Relaxed structures from a DFT study of a Ga vacancy near the interface of SiO2 on the polar faces of GaN

They can include metastable forms and reference structures, such as a clean host or a free molecule. Learned potentials proposed many of the starting structures, and made any amorphous part.

A periodic cell (Ga78H6N75O73Si33, charge +1), relaxed in r2SCAN:
265
Lattice="11.4786 0 0 -0.4415 11.4701 0 0.483 -0.349 25.1699" pbc="T T T"
N 2.273 8.861 0.39
N 8.452 7.205 0.487
N 4.593 11.15 0.552
N 9.372 4.192 0.693
N 6.243 4.894 0.725
N 3.208 5.75 0.689
N 0.107 6.491 0.697
N 5.396 8.033 0.67
N 1.881 0.47 0.83
N 1.003 3.48 0.837
N 10.693 9.571 0.816
N 7.712 10.378 0.814
N 10.307 1.198 0.892
N 7.189 1.94 0.885
N 4.103 2.743 0.951
Ga 4.04 9.385 1.104
Ga 1.867 7.076 1.233
Ga 10.243 7.741 1.236
Ga 3.71 0.901 1.318
Ga 11.115 4.75 1.344
Ga 8.008 5.441 1.252
Ga 4.988 6.225 1.312
Ga 7.19 8.564 1.251
Ga 1.013 10.101 1.295
Ga 6.748 0.127 1.359
Ga 8.972 2.44 1.423
Ga 2.754 4.013 1.418
Ga 0.557 1.713 1.483
Ga 5.873 3.201 1.51
Ga 9.443 10.902 1.478
N 3.888 9.508 3.075
N 4.931 6.05 3.234
N 1.886 7.049 3.232
N 10.25 7.777 3.234
N 7.41 8.598 3.184
N 6.747 0.128 3.328
N 3.671 0.902 3.312
N 11.142 4.725 3.307
N 8.06 5.491 3.252
N 1.002 10.078 3.265
N 0.579 1.681 3.406
N 8.948 2.439 3.379
N 5.865 3.192 3.429
N 2.755 3.98 3.357
N 9.412 10.854 3.406
Ga 0.112 6.516 3.902
Ga 2.304 8.802 3.933
Ga 10.726 9.543 3.943
Ga 1.905 0.382 3.956
Ga 10.287 1.178 4.021
Ga 7.193 1.905 4.007
Ga 4.078 2.69 3.997
Ga 0.987 3.473 3.992
Ga 9.379 4.233 3.962
Ga 6.348 4.981 4.002
Ga 3.17 5.775 3.964
Ga 8.526 7.225 3.957
Ga 7.627 10.354 3.987
Ga 4.554 11.113 3.963
N 1.892 0.376 5.91
N 7.173 1.904 5.941
N 4.074 2.691 5.946
N 0.992 3.457 5.921
N 9.368 4.24 5.912
N 6.309 4.989 5.935
N 3.22 5.755 5.897
N 0.129 6.516 5.872
N 8.511 7.265 5.905
N 2.343 8.822 5.883
N 10.742 9.552 5.895
N 7.634 10.321 5.928
N 4.544 11.088 5.914
N 10.284 1.16 5.964
N 5.43 8.032 6.198
Ga 8.938 2.446 6.544
Ga 11.145 4.725 6.537
Ga 1.903 7.033 6.518
Ga 10.281 7.785 6.545
Ga 6.753 0.123 6.585
Ga 3.643 0.894 6.559
Ga 0.592 1.667 6.57
Ga 5.857 3.197 6.565
Ga 2.74 3.98 6.563
Ga 8.057 5.499 6.613
Ga 4.969 6.207 6.605
Ga 7.242 8.553 6.604
Ga 4.073 9.339 6.588
Ga 1.006 10.082 6.579
Ga 9.42 10.821 6.554
N 1.93 7.037 8.438
N 6.763 0.127 8.533
N 3.643 0.892 8.506
N 0.607 1.659 8.522
N 8.92 2.443 8.468
N 5.844 3.216 8.506
N 2.715 3.999 8.499
N 11.141 4.705 8.476
N 10.264 7.788 8.493
N 9.435 10.802 8.498
N 8.033 5.499 8.567
N 4.985 6.25 8.562
N 7.21 8.55 8.562
N 4.119 9.312 8.56
N 1.014 10.083 8.552
Ga 10.27 1.165 9.027
Ga 0.158 6.51 9.012
Ga 7.166 1.938 9.146
Ga 4.048 2.719 9.075
Ga 9.375 4.208 9.143
Ga 4.544 11.13 9.147
Ga 1.907 0.389 9.24
Ga 0.973 3.447 9.199
Ga 3.204 5.758 9.198
Ga 8.521 7.269 9.223
Ga 5.46 8.018 9.218
Ga 2.327 8.786 9.16
Ga 10.746 9.534 9.221
Ga 7.679 10.34 9.191
Ga 6.269 4.965 9.263
N 10.233 1.175 10.9
N 0.227 6.513 10.872
N 3.988 2.751 10.954
N 7.126 1.948 11.089
N 9.358 4.196 11.076
N 3.224 5.756 11.114
N 2.375 8.79 11.102
N 7.743 10.36 11.131
N 4.536 11.144 11.122
N 0.9 3.42 11.217
N 8.513 7.26 11.19
N 5.485 8.043 11.232
N 1.93 0.4 11.288
N 6.218 4.944 11.264
N 10.791 9.478 11.255
Ga 4.13 9.334 11.504
Ga 11.107 4.835 11.617
Ga 6.802 0.154 11.72
Ga 0.431 1.562 11.724
Ga 8.923 2.407 11.679
Ga 5.719 3.109 11.744
Ga 10.354 7.584 11.692
Ga 9.541 10.901 11.697
Ga 3.749 1.043 11.761
Ga 2.718 3.987 11.806
Ga 8.019 5.439 11.784
Ga 1.893 6.992 11.799
Ga 7.272 8.608 11.903
Ga 1.095 10.03 11.927
Ga 4.915 6.259 11.97
O 10.63 6.042 13.059
O 10.97 0.33 13.192
O 4.884 2.034 13.211
H 2.733 3.924 13.329
H 1.676 6.929 13.307
O 8.935 1.977 13.438
O 6.646 -0.178 13.455
O 8.184 5.298 13.569
O 7.406 8.924 13.693
O 1.472 9.774 13.667
O 4.809 6.371 13.789
Si 9.828 0.922 14.265
Si 9.607 5.575 14.253
Si 7.079 10.344 14.417
O 8.51 11.106 14.745
Si 4.967 2.424 14.818
O 6.064 3.639 14.863
O 3.169 8.079 14.892
Si 2.397 9.501 14.945
O 3.561 10.646 14.949
O 10.147 4.24 14.955
Si 3.936 6.672 15.119
O 3.515 2.909 15.332
O 2.822 5.484 15.312
O 9.632 6.827 15.276
O 10.585 1.675 15.476
O 5.448 1.2 15.744
O 0.987 3.498 15.674
O 6.109 10.235 15.724
Si 10.9 3.203 15.938
Si 2.497 4.021 15.927
O 7.374 5.848 16.026
Si 4.745 11.081 15.979
Si 6.782 4.319 16.156
O 1.549 9.577 16.304
Si 8.523 6.951 16.436
O 4.788 6.792 16.531
O 8.193 8.53 16.646
O 7.909 3.3 16.695
O 10.505 9.881 16.84
O 5.622 4.446 17.288
O 10.355 3.359 17.472
O 2.627 4.111 17.511
Si 0.495 9.601 17.5
Si 9.027 9.658 17.478
O 4.222 10.812 17.484
O 8.115 10.981 17.67
Si 5.271 5.938 17.847
O 9.12 6.478 17.863
Si 8.822 3.208 18.042
O 0.521 8.173 18.286
O 0.905 10.802 18.529
O 6.602 6.435 18.678
O 8.576 1.825 18.821
Si 2.746 4.873 18.911
O 4.063 5.826 18.909
Si 4.875 -0.17 19.014
Si 8.009 0.323 18.98
O 9.384 9.203 19
O 6.419 0.282 19.13
O 8.355 4.367 19.086
Si 8.134 5.975 19.052
O 1.456 5.808 19.189
O 3.988 1.163 19.284
Si 0.989 7.307 19.575
O 2.9 3.669 19.957
O 4.032 10.05 19.996
Si 1.189 -0.128 20.055
O 2.263 8.055 20.232
O 1.632 1.415 20.274
Si 3.113 2.109 20.278
O 8.144 11.082 20.328
Si 9.429 10.11 20.35
O 8.593 6.628 20.451
O 10.693 11.105 20.49
O 11.231 7.145 20.634
Si 2.868 9.387 20.921
O 1.687 10.484 21.049
Si 9.77 7.373 21.275
O 9.469 8.956 21.471
O 3.933 2.208 21.67
O 5.35 0.055 22.288
O 3.234 8.944 22.456
Si 4.821 1.483 22.781
O 9.673 6.753 22.803
O 5.728 8.975 23.398
O 4.914 4.465 23.492
O 11.061 4.578 23.532
O 2.316 5.056 23.533
O 1.088 7.655 23.477
O 6.041 2.232 23.563
O 9.756 2.223 23.617
O 8.361 4.426 23.625
O 6.972 6.564 23.632
O 1.117 1.215 23.725
Si 2.251 8.715 23.739
Ga 5.615 10.727 23.726
O 7.806 -0.24 23.76
O 4.281 6.909 23.773
O 8.317 8.629 23.828
O 9.927 10.648 23.809
O 3.702 1.017 23.936
Ga 6.601 3.996 23.934
Ga 0.745 5.905 23.892
Si 8.535 7.039 23.911
O 1.599 10.21 23.852
Si 9.785 3.765 24.034
Si 5.735 7.562 24.045
Ga 10.853 0.896 24.079
Si 3.768 5.385 24.056
Si 2.301 0.285 24.234
Si 8.455 10.172 24.208
H 7.647 1.563 25.028
H 1.494 3.074 24.982
H 11.119 9.344 24.969
H 4.671 2.419 25.105

A periodic cell (Ga78H6N75O73Si33, charge -3), relaxed in r2SCAN:
265
Lattice="11.4786 0 0 -0.4415 11.4701 0 0.483 -0.349 25.1699" pbc="T T T"
N 2.272 8.888 0.402
N 8.465 7.249 0.497
N 4.606 11.181 0.556
N 9.383 4.226 0.693
N 6.256 4.933 0.716
N 3.216 5.786 0.695
N 0.112 6.525 0.726
N 5.407 8.074 0.662
N 10.705 9.613 0.843
N 7.716 10.42 0.796
N 1.899 0.5 0.858
N 10.319 1.229 0.922
N 7.199 1.979 0.895
N 1.02 3.516 0.867
N 4.116 2.776 0.978
Ga 4.07 9.409 1.238
Ga 8.009 5.488 1.273
Ga 1.888 7.108 1.274
Ga 10.239 7.783 1.287
Ga 6.757 0.16 1.385
Ga 3.741 0.925 1.379
Ga 8.976 2.479 1.448
Ga 11.123 4.783 1.378
Ga 5.003 6.279 1.424
Ga 7.171 8.602 1.39
Ga 1.035 10.124 1.361
Ga 0.573 1.748 1.519
Ga 5.887 3.259 1.545
Ga 2.78 4.065 1.47
Ga 9.43 10.923 1.52
N 3.923 9.526 3.092
N 1.905 7.087 3.245
N 7.364 8.617 3.223
N 6.759 0.162 3.338
N 3.686 0.982 3.348
N 11.15 4.762 3.336
N 8.077 5.529 3.255
N 4.967 6.149 3.263
N 10.288 7.795 3.266
N 0.977 10.117 3.309
N 0.59 1.724 3.435
N 8.963 2.483 3.398
N 2.747 4.029 3.395
N 9.415 10.915 3.437
N 5.903 3.216 3.452
Ga 1.934 0.414 3.945
Ga 3.28 5.856 3.934
Ga 0.149 6.568 3.901
Ga 8.477 7.322 3.917
Ga 2.398 8.862 3.894
Ga 10.713 9.578 3.941
Ga 4.544 11.072 3.917
Ga 10.296 1.214 4.02
Ga 7.196 1.923 4.005
Ga 4.101 2.756 3.988
Ga 1.008 3.518 4.001
Ga 9.372 4.29 3.963
Ga 6.299 5.085 3.963
Ga 7.606 10.303 3.951
N 1.911 0.43 5.918
N 9.385 4.282 5.93
N 6.326 5.033 5.937
N 3.237 5.811 5.904
N 0.147 6.565 5.891
N 8.531 7.31 5.915
N 2.359 8.863 5.889
N 10.747 9.599 5.919
N 7.648 10.366 5.93
N 4.556 11.131 5.916
N 10.302 1.211 5.979
N 7.196 1.947 5.957
N 4.103 2.744 5.957
N 1.008 3.505 5.95
N 5.443 8.084 6.168
Ga 6.764 0.153 6.547
Ga 3.682 0.937 6.513
Ga 0.608 1.709 6.546
Ga 8.953 2.49 6.536
Ga 5.887 3.261 6.541
Ga 2.782 4.051 6.522
Ga 11.159 4.787 6.518
Ga 5.008 6.332 6.536
Ga 1.929 7.081 6.501
Ga 10.281 7.823 6.527
Ga 7.178 8.578 6.528
Ga 4.144 9.33 6.525
Ga 1.039 10.115 6.52
Ga 9.408 10.867 6.521
Ga 8.059 5.555 6.577
N 6.786 0.177 8.529
N 3.675 0.957 8.489
N 0.626 1.707 8.534
N 8.949 2.486 8.483
N 5.886 3.259 8.516
N 2.763 4.058 8.475
N 11.156 4.773 8.478
N 1.929 7.076 8.464
N 10.287 7.84 8.523
N 1.043 10.137 8.516
N 9.436 10.88 8.491
N 8.058 5.54 8.573
N 5.005 6.27 8.574
N 7.245 8.607 8.568
N 4.115 9.375 8.598
Ga 10.285 1.215 9.031
Ga 4.086 2.777 9.039
Ga 0.173 6.557 9.043
Ga 7.192 1.975 9.137
Ga 1.023 3.53 9.097
Ga 9.397 4.252 9.131
Ga 5.475 8.062 9.096
Ga 2.34 8.835 9.132
Ga 10.766 9.632 9.12
Ga 4.566 11.176 9.104
Ga 1.955 0.425 9.154
Ga 6.289 5.019 9.244
Ga 3.241 5.814 9.178
Ga 8.51 7.32 9.172
Ga 7.685 10.378 9.167
N 4.036 2.808 10.936
N 10.298 1.228 10.953
N 0.173 6.565 10.97
N 7.17 1.981 11.11
N 0.985 3.517 11.086
N 9.395 4.215 11.067
N 3.229 5.819 11.115
N 2.362 8.834 11.095
N 10.823 9.609 11.139
N 7.75 10.409 11.126
N 4.555 11.195 11.096
N 8.521 7.313 11.205
N 5.496 8.079 11.222
N 1.978 0.447 11.279
N 6.263 4.999 11.294
Ga 0.564 1.707 11.443
Ga 10.329 7.805 11.422
Ga 4.141 9.37 11.395
Ga 11.144 4.817 11.645
Ga 6.806 0.184 11.716
Ga 3.792 1.092 11.719
Ga 8.962 2.441 11.726
Ga 5.765 3.16 11.713
Ga 9.53 10.939 11.707
Ga 2.761 4.049 11.767
Ga 8.083 5.471 11.78
Ga 1.895 7.046 11.826
Ga 4.93 6.314 11.948
Ga 7.253 8.664 11.883
Ga 1.102 10.083 11.898
O 4.881 2.04 13.199
O 10.721 -0.041 13.333
H 2.702 3.92 13.288
H 1.724 6.967 13.333
O 11.072 5.339 13.38
O 6.575 -0.178 13.451
O 8.966 1.935 13.478
O 8.388 5.23 13.536
O 1.394 9.694 13.647
O 7.384 8.962 13.693
O 4.766 6.341 13.796
Si 9.741 0.795 14.329
Si 9.783 5.326 14.322
Si 6.968 10.341 14.442
Si 4.936 2.387 14.801
O 6.087 3.55 14.9
Si 2.311 9.444 14.929
O 3.157 8.062 14.964
O 3.415 10.646 14.959
O 8.277 11.169 14.976
Si 3.902 6.631 15.127
O 3.477 2.898 15.29
O 9.91 4.085 15.34
O 2.762 5.46 15.337
O 9.737 6.685 15.253
O 10.614 1.526 15.497
O 5.352 1.15 15.75
O 5.938 10.139 15.701
O 0.92 3.445 15.769
Si 2.447 3.981 15.922
O 7.433 5.707 16.021
Si 4.618 11.036 15.977
Si 10.857 3.023 16.071
Si 6.814 4.198 16.2
O 1.446 9.491 16.283
Si 8.603 6.809 16.391
O 4.779 6.702 16.54
O 8.216 8.385 16.604
O 7.858 3.13 16.813
O 10.434 9.856 16.883
O 5.633 4.364 17.307
O 2.676 4.035 17.5
Si 0.437 9.57 17.509
Si 8.951 9.554 17.476
O 4.109 10.767 17.489
O 10.347 3.05 17.636
O 7.991 10.841 17.715
O 9.154 6.352 17.85
Si 5.28 5.854 17.853
Si 8.788 3.042 18.147
O 0.474 8.167 18.342
O 0.891 10.797 18.487
O 6.626 6.346 18.667
O 8.471 1.684 18.947
Si 2.737 4.808 18.898
O 4.079 5.73 18.929
Si 4.763 -0.22 19.021
Si 7.907 0.175 19.041
O 9.293 9.077 18.992
O 8.37 4.273 19.13
O 1.449 5.768 19.086
Si 8.163 5.887 19.053
O 6.318 0.167 19.159
O 3.921 1.149 19.251
Si 0.973 7.237 19.58
Si 1.116 -0.197 20.035
O 2.791 3.609 19.958
O 3.887 10.03 20.008
O 2.269 7.938 20.237
O 1.615 1.314 20.335
Si 3.074 2.061 20.306
Si 9.381 10.008 20.33
O 10.581 11.093 20.341
O 8.614 6.567 20.436
O 8.038 10.9 20.366
O 11.237 7.001 20.637
Si 2.774 9.303 20.955
O 1.498 10.3 21.015
Si 9.788 7.284 21.305
O 9.573 8.884 21.445
O 3.956 2.187 21.639
O 5.322 0.047 22.329
O 3.191 8.913 22.464
Si 4.834 1.494 22.805
O 9.647 6.726 22.825
O 5.74 8.986 23.356
O 6.062 2.267 23.522
O 4.904 4.478 23.494
O 11.07 4.619 23.53
O 2.33 5.117 23.52
O 1.059 7.698 23.495
O 9.815 2.257 23.6
O 8.363 4.397 23.585
O 6.991 6.607 23.641
O 7.807 -0.224 23.712
O 1.131 1.232 23.74
O 4.303 6.932 23.766
Si 2.243 8.732 23.807
O 8.371 8.682 23.769
O 1.653 10.259 23.839
Ga 5.617 10.723 23.78
O 9.929 10.699 23.786
O 3.691 1.099 23.943
Si 9.795 3.796 24.043
Ga 6.601 4.04 23.98
Ga 0.758 5.936 23.953
Si 8.535 7.101 23.957
Ga 10.87 0.926 24.136
Si 3.781 5.421 24.088
Si 5.745 7.602 24.087
Si 8.459 10.214 24.217
Si 2.321 0.322 24.28
H 7.656 1.605 25.039
H 1.514 3.112 25.014
H 11.129 9.379 24.997
H 4.665 2.458 25.133

A periodic cell (Ga78H6N75O73Si33, charge -2, net moment 1 μB), relaxed in r2SCAN:
265
Lattice="11.4786 0 0 -0.4415 11.4701 0 0.483 -0.349 25.1699" pbc="T T T"
N 2.282 8.869 0.4
N 8.462 7.228 0.494
N 4.604 11.159 0.561
N 9.38 4.206 0.689
N 6.255 4.91 0.714
N 3.215 5.76 0.688
N 0.113 6.503 0.717
N 5.407 8.049 0.662
N 1.896 0.479 0.85
N 10.703 9.587 0.834
N 7.718 10.403 0.801
N 10.319 1.209 0.912
N 7.198 1.957 0.896
N 1.017 3.491 0.857
N 4.119 2.754 0.972
Ga 4.071 9.379 1.15
Ga 8.009 5.465 1.271
Ga 1.884 7.077 1.265
Ga 10.239 7.757 1.28
Ga 1.026 10.105 1.332
Ga 6.763 0.14 1.387
Ga 3.733 0.91 1.357
Ga 8.979 2.457 1.444
Ga 11.121 4.759 1.37
Ga 4.999 6.244 1.408
Ga 7.187 8.583 1.376
Ga 0.57 1.725 1.513
Ga 5.889 3.235 1.543
Ga 2.775 4.035 1.456
Ga 9.436 10.906 1.512
N 3.902 9.518 3.08
N 1.903 7.049 3.242
N 7.344 8.602 3.218
N 6.772 0.138 3.341
N 3.693 0.911 3.335
N 11.15 4.73 3.327
N 8.07 5.507 3.251
N 4.953 6.141 3.255
N 10.281 7.772 3.258
N 1.017 10.082 3.289
N 0.594 1.689 3.43
N 8.967 2.455 3.395
N 2.752 3.98 3.382
N 9.435 10.884 3.428
N 5.896 3.197 3.45
Ga 3.271 5.803 3.939
Ga 0.134 6.531 3.905
Ga 8.464 7.299 3.922
Ga 2.35 8.798 3.934
Ga 10.726 9.546 3.942
Ga 1.927 0.387 3.961
Ga 10.299 1.186 4.03
Ga 7.205 1.911 4.012
Ga 4.104 2.714 3.993
Ga 1.006 3.486 4.002
Ga 9.369 4.265 3.965
Ga 6.296 5.069 3.97
Ga 7.63 10.281 3.964
Ga 4.584 11.09 3.965
N 1.91 0.391 5.924
N 1.008 3.469 5.943
N 9.381 4.251 5.925
N 6.322 5.006 5.934
N 3.239 5.769 5.897
N 0.146 6.531 5.885
N 8.524 7.281 5.905
N 2.362 8.836 5.891
N 10.756 9.567 5.906
N 7.657 10.335 5.934
N 4.561 11.1 5.925
N 10.303 1.175 5.985
N 7.195 1.918 5.957
N 4.097 2.704 5.952
N 5.441 8.059 6.108
Ga 3.676 0.902 6.536
Ga 8.954 2.459 6.544
Ga 5.881 3.232 6.544
Ga 2.776 4.013 6.534
Ga 11.156 4.747 6.521
Ga 5.009 6.312 6.54
Ga 1.933 7.043 6.498
Ga 10.275 7.795 6.524
Ga 7.172 8.544 6.542
Ga 9.419 10.826 6.543
Ga 6.777 0.123 6.563
Ga 0.607 1.679 6.563
Ga 8.058 5.527 6.585
Ga 4.152 9.293 6.554
Ga 1.031 10.081 6.554
N 1.947 7.05 8.439
N 6.787 0.14 8.533
N 3.667 0.915 8.499
N 0.625 1.676 8.542
N 8.947 2.45 8.487
N 5.874 3.224 8.51
N 2.749 4.02 8.486
N 11.152 4.729 8.475
N 10.283 7.801 8.493
N 1.03 10.095 8.543
N 9.452 10.825 8.509
N 8.056 5.508 8.572
N 5.006 6.248 8.563
N 7.247 8.567 8.568
N 4.123 9.339 8.591
Ga 10.285 1.171 9.037
Ga 4.076 2.738 9.049
Ga 0.179 6.534 8.995
Ga 7.185 1.943 9.135
Ga 1.009 3.493 9.131
Ga 9.389 4.22 9.134
Ga 5.483 8.028 9.131
Ga 2.348 8.801 9.139
Ga 4.566 11.14 9.117
Ga 1.941 0.388 9.185
Ga 6.282 4.987 9.237
Ga 3.243 5.781 9.172
Ga 8.53 7.289 9.2
Ga 10.759 9.55 9.19
Ga 7.692 10.337 9.177
N 10.284 1.179 10.947
N 4.014 2.766 10.942
N 0.238 6.53 10.872
N 7.154 1.949 11.097
N 9.381 4.189 11.085
N 3.245 5.779 11.106
N 2.379 8.805 11.099
N 7.756 10.373 11.134
N 4.554 11.162 11.104
N 0.95 3.484 11.155
N 8.532 7.265 11.203
N 5.507 8.05 11.224
N 10.809 9.489 11.219
N 1.96 0.409 11.286
N 6.238 4.956 11.272
Ga 4.151 9.34 11.425
Ga 0.529 1.652 11.518
Ga 11.124 4.851 11.595
Ga 10.367 7.617 11.642
Ga 6.812 0.152 11.715
Ga 3.779 1.051 11.728
Ga 8.949 2.401 11.705
Ga 5.749 3.121 11.713
Ga 9.546 10.882 11.725
Ga 2.758 4.019 11.778
Ga 8.041 5.444 11.773
Ga 1.911 7.008 11.788
Ga 4.935 6.284 11.948
Ga 7.278 8.62 11.887
Ga 1.093 10.032 11.907
O 10.679 5.983 13.086
O 4.885 2.027 13.204
O 10.772 0.048 13.31
H 2.724 3.918 13.303
H 1.7 6.92 13.297
O 6.143 11.258 13.449
O 8.906 1.921 13.458
O 8.204 5.269 13.567
O 7.409 8.933 13.697
O 1.414 9.715 13.66
O 4.778 6.365 13.791
Si 9.628 5.535 14.246
Si 9.736 0.826 14.309
Si 6.994 10.319 14.437
Si 4.952 2.394 14.802
O 6.055 3.603 14.877
O 3.147 8.071 14.949
Si 2.33 9.469 14.941
O 8.322 11.146 14.938
O 10.121 4.204 14.999
O 3.448 10.658 14.973
Si 3.91 6.653 15.119
O 3.504 2.89 15.326
O 2.792 5.463 15.324
O 9.626 6.79 15.279
O 10.566 1.616 15.468
O 5.41 1.164 15.741
O 0.969 3.448 15.691
O 5.974 10.143 15.705
Si 10.878 3.136 15.937
Si 2.477 3.991 15.921
O 7.357 5.808 16.03
Si 4.661 11.052 15.979
Si 6.772 4.28 16.164
O 1.466 9.53 16.295
Si 8.509 6.912 16.426
O 4.767 6.743 16.541
O 8.151 8.486 16.639
O 7.896 3.26 16.709
O 10.437 9.882 16.861
O 5.618 4.402 17.304
O 10.343 3.279 17.484
O 2.625 4.073 17.508
Si 0.434 9.593 17.505
Si 8.953 9.633 17.477
O 4.164 10.8 17.496
O 8.014 10.934 17.692
Si 5.257 5.894 17.855
O 9.103 6.444 17.858
Si 8.809 3.16 18.054
O 0.461 8.177 18.315
O 0.873 10.807 18.506
O 6.589 6.392 18.685
O 8.537 1.783 18.838
Si 2.717 4.843 18.907
O 4.051 5.774 18.921
Si 4.812 -0.175 19.024
Si 7.946 0.288 19.006
O 9.304 9.167 18.995
O 8.357 4.335 19.088
O 1.432 5.798 19.136
Si 8.129 5.945 19.059
O 6.355 0.278 19.154
O 3.929 1.166 19.263
Si 0.962 7.284 19.578
Si 1.14 -0.156 20.047
O 2.824 3.645 19.964
O 3.961 10.054 20.005
O 2.256 8.013 20.21
O 1.605 1.373 20.306
Si 3.078 2.091 20.302
Si 9.382 10.08 20.343
O 8.081 11.035 20.343
O 8.592 6.604 20.447
O 10.625 11.108 20.419
O 11.219 7.09 20.639
Si 2.819 9.351 20.936
O 1.59 10.401 21.027
Si 9.763 7.339 21.301
O 9.494 8.932 21.452
O 3.94 2.192 21.654
O 5.327 0.046 22.317
O 3.209 8.917 22.448
Si 4.826 1.487 22.801
O 9.652 6.749 22.817
O 5.724 8.975 23.373
O 6.052 2.249 23.537
O 4.913 4.472 23.484
O 11.062 4.607 23.524
O 2.329 5.085 23.517
O 1.083 7.671 23.489
O 9.805 2.24 23.599
O 8.363 4.394 23.586
O 6.987 6.586 23.637
O 7.808 -0.233 23.721
O 1.129 1.21 23.729
O 4.293 6.918 23.766
Si 2.26 8.713 23.779
O 8.341 8.664 23.788
O 1.648 10.23 23.845
Ga 5.622 10.72 23.76
O 9.928 10.675 23.792
O 3.695 1.065 23.945
Ga 0.759 5.913 23.939
Si 9.792 3.779 24.037
Ga 6.603 4.022 23.971
Si 8.534 7.082 23.95
Ga 10.866 0.908 24.122
Si 3.779 5.399 24.077
Si 5.743 7.578 24.075
Si 8.457 10.197 24.22
Si 2.316 0.299 24.266
H 7.655 1.582 25.04
H 1.51 3.085 25.004
H 11.125 9.354 24.987
H 4.679 2.434 25.128
